DFT results

When a surface O atom (bonded to H and Si, and to Hf of the adsorbate; level with the adsorbate-free surface's top heavy atom) beside the adsorbed product of the step O-Hf(C5H5)(NMe2)2* + NH3 → O-Hf(NH2)(NMe2)2* + CpH (earlier: HfCp(NMe2)3 binds at O-H and loses NMe2 as HNMe2) on α-cristobalite SiO2(101) surface with 4.9 single silanol groups per nm² (surface coverage 0.61 nm⁻²) is calculated with r2SCAN+rVV10 (remark: the product may have lower forms), the bond length d(O-H) is 0.97 angstrom, the bond length d(O-Si) is 1.65 angstrom and the O–Hf bond length to the adsorbate is 2.54 angstrom. We ran r2SCAN+rVV10 on a surface O atom (bonded to H and 2 Al; donating an H bond to Cl; 2.4 Å below the adsorbate-free surface's top heavy atom) beside intact adsorbed Si(nPr)Cl3 on a-Al2O3 functionalized with OH at 7.2 groups/nm² (surface coverage 0.90 nm⁻²) (remark: one small patch, and a learned potential made the glass; the surface is metastable, as it has a lower form; at best metastable, as a reacted form is lower; a bond of the surface opens) and found that its bond length d(O-H) is 0.98 angstrom, its shortest O–Al bond is 1.78 angstrom, its longest O–Al bond length is 1.80 angstrom and its d(H···Cl) of the donated H-bond is 2.21 angstrom. We ran r2SCAN+rVV10 on an O atom (bonded to H and C, and to Hf of the surface; donating an H bond to O) of intact adsorbed acetic acid on bare monoclinic HfO2(001) (coverage 0.95 per nm²) (remark: the surface is metastable, as it has a lower form; at best metastable, as a reacted form is lower; a bond of the surface opens) and found that its bond length d(O-H) is 0.98 angstrom, its bond length d(O-C) is 1.49 angstrom, its bond length between adsorbate O and surface Hf is 2.27 angstrom, its d(H···O) of the donated H-bond is 2.20 angstrom and its height h above the top non-H atom of the adsorbate-free slab is 0.7 angstrom.